compound; theory; interface energy [J/m²]
TiB/F-terminated diamond(110); r²SCAN; -3.43